Ca-doped polar orthorhombic HfO2 (Pca2₁) with Ca on 3.12% of cation sites and charge-compensating vacancies on 1.56% of O sites, (001) film, +3% epitaxial strain, one Hf31CaO63 SQS supercell | r2SCAN+rVV10 | average effective coordination number of Ca 5.9 | d_mean(Ca), bond length 2.330 Å | average effective coordination number of Hf 6.4 | d_mean(Hf), bond length 2.139 Å | average effective coordination number of O 3.3 | d_mean(O), bond length 2.143 Å
Ca-doped polar orthorhombic Hf0.5Zr0.5O2 (Pca2₁) with Ca on 3.12% of cation sites and charge-compensating vacancies on 1.56% of O sites, (111) film, +3% epitaxial strain, one Zr16Hf15CaO63 SQS supercell | r2SCAN+rVV10 | average effective coordination number of Ca 5.9 | d_mean(Ca), bond length 2.327 Å | average effective coordination number of Hf 6.5 | d_mean(Hf), bond length 2.137 Å | average effective coordination number of Zr 6.4 | d_mean(Zr), bond length 2.152 Å
8-formula-unit SrTiO3 perovskite supercell with 4 Ca substituted for Sr, (110)-oriented film epitaxially constrained to the SrRuO3 lattice, one special quasirandom structure, space group P1 | r2SCAN+rVV10 (remark: not checked against measurements; functionals give different space groups; for one orientation of the dopants) | effective CN of Ca atoms 8.2 | maximum displacement d_max of Ca from its ideal site 0.48 Å | average bond length at the Ti sites 1.945 Å | shortest bond distance involving titanium 1.816 Å | effective CN of Ti atoms 5.5 | maximum displacement d_max of Ti from its ideal site 0.19 Å
tetragonal (P42/nmc) Hf0.5Zr0.5O2 with Ca on 6.25% of the cation sites and compensating vacancies on 3.12% of the O sites, clamped to the polar phase's (111) plane at 0% biaxial strain, in its own lowest orientation, one quasi-random Hf15Zr15Ca2O62 cell | r2SCAN+rVV10 (remark: the tetragonal cell is distorted, and is tetragonal only on average) | average effective coordination number of Ca 6.7 | d_mean(Ca), bond length 2.361 Å | average effective coordination number of Hf 6.5 | d_mean(Hf), bond length 2.125 Å | average effective coordination number of Zr 6.8 | d_mean(Zr), bond length 2.160 Å
wurtzite-type Al0.75Sc0.25N with calcium substituted on 8.33% and hafnium on 8.33% of the cation sites, unstressed, disorder represented by a single Al28Sc12Hf4Ca4N48 quasirandom cell | r2SCAN+rVV10 | average effective coordination number of Ca 4.0 | d_mean(Ca), bond length 2.273 Å | average effective coordination number of N 3.6 | d_mean(N), bond length 1.960 Å
8-formula-unit SrZrO3 perovskite supercell with 4 Ca substituted for Sr, one quasi-random cell, stress-free, space group Pm | r2SCAN+rVV10 (remark: not checked against measurements) | effective CN of Ca atoms 6.4 | maximum displacement d_max of Ca from its ideal site 0.31 Å | average bond length at the Zr sites 2.098 Å | shortest bond distance involving zirconium 2.078 Å | effective CN of Zr atoms 6 | maximum displacement d_max of Zr from its ideal site 0.04 Å
P21/c Hf0.5Zr0.5O2 with 6.25% of the cations replaced by Ca and 12.5% by Nb, unstressed, disorder represented by a single Hf13Zr13Nb4Ca2O64 quasirandom cell | r2SCAN+rVV10 | average effective coordination number of Ca 6.8 | d_mean(Ca), bond length 2.289 Å | average effective coordination number of O 3.3 | d_mean(O), bond length 2.122 Å
Ca-doped polar orthorhombic ZrO2 (Pca2₁) with Ca on 3.12% of cation sites and charge-compensating vacancies on 1.56% of O sites, (111) film, -2% epitaxial strain, one Zr31CaO63 SQS supercell | r2SCAN+rVV10 | average effective coordination number of Ca 6.0 | d_mean(Ca), bond length 2.286 Å | average effective coordination number of Zr 6.7 | d_mean(Zr), bond length 2.130 Å | average effective coordination number of O 3.4 | d_mean(O), bond length 2.131 Å